| Crystal | Symmetry | Method | Total magnetic moment per atom [μB/atom] |
|---|---|---|---|
| Cs2GaAlTe4 (cesium gallium aluminum telluride) | #5 | r²SCAN+rVV10 | 0.00 |
| In3W4Se11 (indium tungsten selenide) | #147 | vdW-DF3-opt2 | 0.00 |